Simulation summary

HgSnS2 (space group R3m) was studied in AM05 (remark: doubtful), where its conduction-band effective mass equals 0.90 m_0.
Within DFT (PBE), K6ZnS4 (space group #186) (uniaxial strain ε = -0.75% along [11-20]) is found to have a conduction-band effective mass of 0.35 m_0.
Within DFT (PBEsol), In5Al2N7 (space group #5) (+0.8% equibiaxial strain in (001)) is found to have a conduction-band effective mass of 0.08 m_0.
When Si3N4 (amorphous) is measured, the electron mass is 0.5 m_e (film, approximate value). spinel silicon nitride (-0.8% equibiaxial strain in (110)) was studied in DFT (r2SCAN), where its conduction-band effective mass equals 0.38 m_0.
KNaCl2 (space group #164) (+1.5% equibiaxial strain in (0001)) was studied in DFT (PBE), where its conduction-band effective mass equals 0.43 m_0.
ScGaAlN3 (space group #44) was studied in DFT (PBE), where its conduction-band effective mass equals 0.51 m_0.
Hf3S4Se2 (space group #164) was studied in optB88-vdW, where its conduction-band effective mass equals 0.55 m_0.
Within PBE+D3(BJ), InP3O9 (indium metaphosphate) (space group #9) is found to have a conduction-band effective mass of 0.64 m_0.
Ca2PbSnO6 (space group #87) was studied in DFT (PBEsol), where its conduction-band effective mass equals 0.24 m_0.
Within DFT (PBEsol), Ga2Al3Sb5 (space group #44) (-1.5% equibiaxial strain in (100)) is found to have a conduction-band effective mass of 0.15 m_0.
trigonal K3NaCr2O8 (uniaxial strain ε = +1% along [0001]) was studied in DFT-LDA (remark: doubtful), where its conduction-band effective mass equals 4.72 m_0.
Within DFT (PBEsol), BaGaBO3H2 (space group #176) (in the unit cell of BaGaBO3F2) is found to have a conduction-band effective mass of 0.66 m_0.